crystal	space group	case	method	remark	formation energy [eV/atom]	expt.
CaC2-III	C2/m	-	r2SCAN	-	-0.2	CaC2 (C11, I4/mmm): formation enthalpy -59.8 kJ/mol (298 K)
GeSb2Se2Te2	-	sheet	LDA	-	-0.1	-
AlSn	Pm-3m	-	SevenNet-0 (machine-learned potential)	-	0.2	-
O2Zr	P3121	-	PBEsol	-	-3.2	O2Zr (monoclinic, P21/c): formation enthalpy -1080 kJ/mol (298 K)
HfO4Zr	P-4m2	-	LAK	doubtful: it includes the strain energy of another functional's geometry	-3.8	-
BaO6SrTi2	P4/mmm	-	LDA	doubtful: it includes the strain energy of another functional's geometry	-3.5	-
Ge3N8Si3	Cc	-	WC	doubtful: it includes the strain energy of another functional's geometry	-0.7	-
CaO6Sn2Sr	P4/mmm	-	PBEsol	-	-2.2	-
Ge6Lu4Mn7	Im-3m	-	PBE	-	-0.4	-
Zr4Si3Ge	P2/m	-	PET-OMat-S (machine-learned potential)	-	-0.6	-
Al2AsP	R3m	-	PBE+D3(BJ)	-	-0.5	-
CoK2P2	Cmcm	-	PBE	-	-0.4	-
rock-salt PbTe	-	-	PBE	-	-0.4	formation enthalpy -73.2 kJ/mol (B1, 298 K)
2H-GaSb	-	-	PBEsol	-	-0.1	GaSb (F-43m): formation enthalpy -41.8 kJ/mol (298 K)
HfN4TiZr2	Imm2	-	PET-MAD-S 1.6 (machine-learned potential)	-	-1.9	-
Al4FeHgSe8	F-43m	-	PBEsol	-	-0.6	-
Ge2NbSi2W	Amm2	-	PBE	-	-0.2	-
Zr3SiO8	Amm2	-	MACE-MPA-0+D3(BJ) (machine-learned potential)	-	-3.2	-
MgHgZn3S5	R3m	-	PET-OMat-S (machine-learned potential)	-	-0.8	-
GePt2Ru2Si3	Pm	-	WC	-	-0.6	-
MoTe6W2	P3m1	-	rVV10	-	0.0	-
NiIrGe	P4/nmm	-	PBEsol	-	-0.2	-
Al7MoRh3W	P312	-	PBE	-	-0.4	-
Bi2GaIn	P-4m2	-	PBE+D3(BJ)	doubtful: it includes the strain energy of another functional's geometry	0.1	-